First-principles data

MgMo5S8 (space group F-43m) by MACE-MPA-0 (machine-learned potential) → shear modulus (Hill average) 22.75 GPa, Young's modulus (Hill average) 64.56 GPa, elastic constant C11 153.6 GPa, elastic constant C12 121.6 GPa, elastic constant C44 28.82 GPa, Poisson's ratio (Hill average) 0.419
In2BiSe (space group R-3m) by MACE-MPA-0 (machine-learned potential) → shear modulus (Hill average) 10.11 GPa, Young's modulus (Hill average) 27.89 GPa, elastic constant C11 52.95 GPa, elastic constant C12 32.18 GPa, elastic constant C13 34.52 GPa, elastic constant C33 40.94 GPa
Sr₂AuO₂I (space group R-3m), lattice fixed to that of Ba₂AuO₂I by DFT-r2SCAN → shear modulus (Hill average) 14.73 GPa, Young's modulus (Hill average) 36.35 GPa, elastic constant C11 49.14 GPa, elastic constant C12 14.54 GPa, elastic constant C13 6.77 GPa
LiHfCoGe (space group F-43m), on the lattice of LiHfIrGe by DFT-PBEsol → shear modulus (Hill average) 55.13 GPa, Young's modulus (Hill average) 135.5 GPa, elastic constant C11 141.7 GPa, elastic constant C12 54.03 GPa, elastic constant C44 64.26 GPa
AgScTe₂ (space group I-42d) by DFT-PBEsol → shear modulus (Hill average) 5.37 GPa, Young's modulus (Hill average) 15.49 GPa, elastic constant C11 50.35 GPa, elastic constant C12 40.97 GPa, elastic constant C13 43.08 GPa
MoFe₂Pt (space group I-4m2) by DFT-PBEsol → shear modulus (Hill average) 114.7 GPa, Young's modulus (Hill average) 298.1 GPa, elastic constant C11 337.0 GPa, elastic constant C12 218.1 GPa, elastic constant C13 191.7 GPa, elastic constant C33 350.6 GPa
Sr2ZrIrO6 (space group C2/m) by MACE-MPA-0 (machine-learned potential) → shear modulus (Hill average) 55.91 GPa, Young's modulus (Hill average) 149.4 GPa, Poisson's ratio (Hill average) 0.337, longitudinal speed of sound in a polycrystal 5.768 km/s, transverse speed of sound in a polycrystal 2.863 km/s, elastic Debye temperature 401.7 K
Ag₂InAlSSe₃ (space group P1) by PET-OMAD-S (machine-learned potential) → shear modulus (Hill average) 15.57 GPa, Young's modulus (Hill average) 42.55 GPa, Poisson's ratio (Hill average) 0.367, longitudinal speed of sound in a polycrystal 3.749 km/s, transverse speed of sound in a polycrystal 1.719 km/s, elastic Debye temperature 198.1 K
CuPt₄Ag₃ (space group P3m1) by MACE-MPA-0 (machine-learned potential) → shear modulus (Hill average) 41.23 GPa, Young's modulus (Hill average) 113.3 GPa, elastic constant C11 229.3 GPa, elastic constant C12 134.5 GPa, elastic constant C13 97.60 GPa, elastic constant C33 232.1 GPa
Ti2WHf3 (space group P4/mmm) by MACE-MPA-0 (machine-learned potential) → shear modulus (Hill average) 24.98 GPa, Young's modulus (Hill average) 69.23 GPa, elastic constant C11 113.5 GPa, elastic constant C12 93.30 GPa, elastic constant C13 89.18 GPa, elastic constant C33 145.0 GPa
TaCu₃ (space group P6₃/mmc) by EAM (force field) → shear modulus (Hill average) 56.39 GPa, Young's modulus (Hill average) 153.2 GPa, elastic constant C11 269.5 GPa, elastic constant C12 153.9 GPa, elastic constant C13 111.8 GPa, elastic constant C33 327.5 GPa
MnPt₆Ni₅ (space group Immm) by PET-OMat-S (machine-learned potential) → shear modulus (Hill average) 84.96 GPa, Young's modulus (Hill average) 217.1 GPa, Poisson's ratio (Hill average) 0.277, longitudinal speed of sound in a polycrystal 4.196 km/s, transverse speed of sound in a polycrystal 2.329 km/s, elastic Debye temperature 325.0 K